crystal & symmetry & system & theory & result \\
\hline
CaMg2La & Fm-3m & - & DFT (PBEsol) & cell length a 7.835 Å; mass per unit volume 3.143 g/cc; average nearest-neighbor distance ⟨dNN⟩ 3.393 Å \\
Ti5Pt3Ni2Ge5 & C2 & at a pressure of 10 GPa & HSE06 hybrid DFT & V/N 15.5 Å3/atom \\